First-principles data

[DFT (PBEsol)] hydroxylated (101) face of α-cristobalite SiO2 with 4.9 OH nm⁻² present as single silanols, band of the Si-O stretch of O bonded to Al and Si (mixed with the Al-O stretch of O bonded to Al and Si; one mode per cell) at the reacting site before the step Al-O-H* + Hf(NMe2)4 → Al-O-Hf(NMe2)3* + HNMe2 (earlier: AlMe3 monomer binds at O-H and loses Me as CH4, then H2O replaces the grafted group's Me with OH, releasing CH4 (twice)), simulation cell of 1.6 nm² (remark: not checked against measurements): IR intensity per cell with the field normal to the surface = 70 km/mol